First-principles data

According to optB88-vdW, HfSSe in P-6m2, #187 has a volume per atom of 24 Å^3/atom.